First-principles data

crystal  system  method  initial-state Bader charge of Hf (no core hole) [e]  net Bader charge of the core-ionized hafnium atom, core-hole charge included [e]  spread of the Hf 4f7/2 initial-state shifts across like atoms (highest minus lowest) [eV]
HfO₂(1̄11) (monoclinic, clean surface)  surface Hf atom (bonded to 6 O, and to O of the adsorbate; 1.1 Å below the adsorbate-free surface's top heavy atom; one of 3 alike) beside intact adsorbed W(CO)6, coverage = 0.76/nm2  r2SCAN on r2SCAN+rVV10 geometries  2.66  2.80  0.18